Compound  Space group  Theory  Result
IrNbSe4  Pmn21  r²SCAN+rVV10  electron mass parallel to the a-axis 0.37 m₀; electron effective mass along b 4.1 m₀; electron effective mass along c 15 m₀
Br2F4GeRb2  I4/mmm  r²SCAN+rVV10  nearest-neighbour Ge–F distance 1.80 Å; nearest-neighbour Ge–Br distance 2.48 Å; nearest-neighbour Rb–F distance 2.79 Å
β-Li3N  -  DFT-r2SCAN  number of electrons in occupied 2p states per N atom 4.9; occupied N 2p band centre relative to the VBM -1.48 eV
Ac2CuCoO6  C2/m  r²SCAN+U  energy above the ground-state hull 0.0 meV per atom; density ρ 9.16 g/cm3; formation energy per atom including spin-orbit coupling -2.416 eV/atom
BaMg3Zn2  C2/m  DFT-r2SCAN  elastic tensor component C46 -2.0 GPa
ZrTe2  C2/m  r²SCAN+rVV10  N(EF) 0.28 per eV per atom
CuIn4RhSc2  Amm2  DFT-r2SCAN  N(EF) 0.41 per eV per atom
CuZnAuO4  Imma  r²SCAN shifted to the HSE06 gap  refractive index in the long-wavelength limit 2.48; electronic contribution to the dielectric constant 6.15; refractive index n (λ = 589 nm) 3.11; long-wavelength Δn 0.676; Δn at 589 nm 0.634; photon energy hν at the 1 per micron onset of direct absorption 1.91 eV
Ti3NiRh2Ga3  P-62m  DFT-r2SCAN  bulk elastic modulus 174 GPa
GeMnYb  Pnma  DFT-r2SCAN  N(EF) 0.61 per eV per atom
Sr2Eu2P2O  I4/mmm  r²SCAN+rVV10  number of electrons in occupied 5d states per Eu atom 1.5; DOS-weighted average of E − EF over occupied Eu 5d states -4.15 eV; number of electrons in occupied 4f states per Eu atom 6.8; DOS-weighted average of E − EF over occupied Eu 4f states -0.45 eV; number of electrons in occupied 3p states per P atom 4.4; DOS-weighted average of E − EF over occupied P 3p states -2.72 eV
Ba2Pd4Zn3In  P-4m2  DFT-r2SCAN  imaginary part of the interband dielectric function at 3 eV 7.0; imaginary part of the interband dielectric function at 5 eV 3.7